- 4H-carborundum [P6₃mc, hexagonal], nearest-neighbor S_C–Cᵢ pair, 4H polytype, charge +1, spin 1/2, on the hexagonal site of C, about C1 symmetry, nucleus: Si with 3 C at 1.80 to 1.85 Å and 1 S at 2.19 Å, 2.31 Å from the atom with the most spin: DD-PBE0 on HSE06 geometries (remark: the isotropic part lacks core polarization) isotropic part of the ²⁹Si hyperfine tensor -57.6 MHz, ²⁹Si dipolar hyperfine coupling T (A∥ = a_iso + 2T) -5.24 MHz
- elemental silicon, nearest-neighbor Au_Si–Se_Si pair, charge 0, spin 1/2, about Cs symmetry, nucleus: Si with 4 Si at 2.32 to 2.36 Å, 3.84 Å from the atom with the most spin, mean of 2 alike: r2SCAN on HSE06 geometries (remark: sensitive to the k-mesh; the isotropic part lacks core polarization) isotropic part of the ²⁹Si hyperfine tensor -23.6 MHz, ²⁹Si dipolar hyperfine coupling T (A∥ = a_iso + 2T) -2.72 MHz